| Crystal | Space group | System | Theory | Remark | Result |
|---|---|---|---|---|---|
| amorphous oxide of In and Zn in the atomic ratio 2:1 | - | In atom (bonded to 5 O; 3.52 Å from the defect) at an O vacancy (charge 0; the missing O was bonded to 3 In; nearest metals In at 1.3 Å, In at 1.7 Å, In at 3.4 Å, Zn at 3.5 Å and In at 3.5 Å) | DFT-r2SCAN | such values missed their lab check, which had only other elements; a learned potential made the glass; the structure isn't a minimum in HSE06; it may ionize in a larger cell; includes a lasting rearrangement of the glass; the sign means little, as η is near 1 | quadrupole coupling C_Q of ¹¹⁵In 128 MHz; field-gradient asymmetry η 0.98 |
| bare Cu(111) | - | N atom (in C6H18N3Sn; bonded to 2 C and Sn; one of 2 alike) of reacted Sn(NMe2)4 (split into C6H18N3Sn (on Cu) and C2H6N (on Cu)), coverage 0.67 per nm² | r2SCAN on r2SCAN+rVV10 geometries | other products may be lower | Bader charge of N (ground state) -1.28 e; Bader charge of N (with the core hole, counting its charge) -1.18 e; adsorbate's gain of Bader electrons with the core hole (which overstates the charge transfer) 0.62; range of the initial-state N 1s shifts over the like atoms (highest less lowest) 0.23 eV |
| amorphous SiO2 with 4.1 OH/nm² | - | reaction O-H* + O-Sb(NMe2)2* → (O)2Sb(NMe2)* + HNMe2 (later ligand exchange; following O-H* + Sb(NMe2)3 → O-Sb(NMe2)2* + HNMe2; the grafted Sb is bonded to one O of the surface), 1.45 nm² slab cell | ωB97M-V//r2SCAN+rVV10 with a CCSD(T) cluster correction | not checked against measurements; may be largely strain; one patch of a glass that a learned potential made | reaction energy (to the separated products) 0.91 eV; reaction energy (to the adsorbed products, before desorption) 0.02 eV; desorption energy of the gaseous product 0.88 eV |
| sapphire (alumina) | - | silver replacing aluminum, spin magnetic moments of 2 and 1 μB in charge states 0 and -1, respectively | DD-r2SCAN | such barriers missed their lab check, and real ones can be far lower | classical capture barrier from the configuration-coordinate curves (hole capture at charge -1) 1.70 eV; Marcus capture barrier (hole capture at charge -1) 1.23 eV |
| zinc-blende AlAs | F-43m | O on As's site next to Si on Al's site, in its lowest form at each charge | DFT-r2SCAN | not checked against measurements | transition level above valence band (+1/0) 0.50 eV; pressure coefficient of the transition level's height above the valence band (+1/0) -17 meV/GPa; pressure coefficient of the transition level's depth below the conduction band (+1/0) -3 meV/GPa |
| fluorinated monoclinic HfO2(001), with 7.6 bridging F per nm² | - | surface O atom (bonded to 2 Hf, and to Si of the adsorbate; 0.1 Å below the adsorbate-free surface's top heavy atom) beside reacted SiF4 (split into F3Si (on Hf and O) and F (on Hf)), coverage 0.95 per nm² | r2SCAN ΔSCF on r2SCAN+rVV10 geometries | its lab check passed, but had no case like this; one of several forms of this termination; the surface is metastable, as it has a lower form; other products may be lower | core-level O 1s binding energy (from the vacuum level of the adsorbate-free surface, calibrated to one measured line) 538.13 eV; core-level O 1s binding-energy shift (relative to the substrate's own line) 1.70 eV; initial-state part of the O 1s shift (relative to the substrate's own line) 0.64 eV; final-state (screening) part of the O 1s shift (relative to the substrate's own line) 1.06 eV |
| amorphous Ga-Zn oxide (Ga:Zn = 1:5) | - | Zn atom (bonded to 4 O and 1 H; to 4 O without the defect; 2.22 Å from the defect) at interstitial H (charge -1; as H on metal; nearest metals Zn at 1.7 Å, Zn at 1.7 Å, Zn at 2.2 Å, Zn at 2.8 Å and Zn at 3.4 Å) | LAK on r2SCAN geometries | such values missed their lab check; a learned potential made the glass; usually not the lowest form at this charge; the sign means little, as η is near 1 | quadrupole coupling C_Q of ⁶⁷Zn -24.8 MHz |
| monoclinic zirconia | P21/c, #14 | titanium replacing zirconium complexed with lanthanum replacing zirconium, charge 0, spin 1/2, about C1 symmetry, nucleus: Ti with 6 O at 1.85 to 2.14 Å, part of the defect, 2.89 Å from the atom with the most spin | r2SCAN on HSE06 geometries | transition-metal guests' couplings missed their lab check; a lower, rearranged state exists; in a test radical the isotropic part was over 25% off the all-electron value | isotropic ⁴⁷Ti hyperfine coupling a 2.43 MHz; axial ⁴⁷Ti hyperfine coupling b (A∥ = a + 2b) -0.17 MHz |